Computed values

We ran DFT-LDA on orthorhombic Zr2AlSi2 (100) (space group Immm) (film thickness 5.8 Å) and found that its WF is 4.49 eV.
When substitutional tellurium on the phosphorus site in orthorhombic Cu3PSe4 (space group Pmn2_1) (on 1 of 4 sublattice sites) is calculated with OFR2 (remark: doubtful: it includes the strain energy of another functional's geometry), the energy of substitution is 1.12 eV.
When neutral antisite hafnium on the zirconium sublattice in orthorhombic Hf2ZrN4 (space group Cmcm) (42-atom host supercell, chemical potentials taken from the elemental phases) is calculated with HSE06 hybrid DFT (remark: doubtful: it includes the strain energy of another functional's geometry), the defect formation enthalpy ΔH_f is 0.04 eV.
We ran r2SCAN meta-GGA on substitutional nickel on the chromium site in trigonal Ta3Nb2CrC6 (space group P3m1) (on 1 of 4 sublattice sites) (remark: doubtful) and found that its total spin magnetic moment of the cell is 8.295 Bohr magnetons.